With MACE-MPA-0 (machine-learned potential), we obtain for RbRuF6 (rubidium hexafluororuthenate(V)) (R-3m, rhombohedral) a volume of 19.2 Å³/atom. Calculations on PtSi2 (Pnnm, orthorhombic) with r2SCAN+D3(BJ)+SOC yield a volume of 15.7 Å³/atom.